Simulation summary

We ran DD-RSH-CAM on Sr on Bi's site in BiSbTe3 [P2/m] (an ordered alloy) and found that its closest strontium–tellurium distance, charge state -1 is 3.23 Å and its off-center distance of the Sr dopant, charge state -1 is 0.03 Å.